Computed values

Q: What does DD-RSH-CAM give for a vacant F site in zinc hexafluorotitanate (R$\bar{3}$)?
A: The ε(0/+) − E$_{v}$ is 7.52 eV, the E$_{c}$ − ε(0/+) is 3.23 eV, the ε(-/0) − E$_{v}$ is 10.56 eV and the E$_{c}$ − ε(-/0) is 0.19 eV.

Task: estimate the r2SCAN meta-GGA result for the (101) facet of Co1 Rh2 Sn1 (I4/mmm) (terminated by a half-occupied layer of Sn over Rh).
Answer: electron work function 4.61 eV

Q: What does RPA+ on r²SCAN's orbitals give for interstitial Mg ($\mathrm{Mg_{i}}$) diffusion in θ-alumina (2+ charge state) (remark: this method missed its lab check)?
A: The ΔE$_{m}$ ([0 1 0] direction) is 0.54 eV.

Task: estimate the r2SCAN meta-GGA result for the (10$\bar{1}$1) facet of CaCu5-type YFe$_{5}$ (terminated by Fe over Fe and Fe).
Answer: electron work function 3.71 eV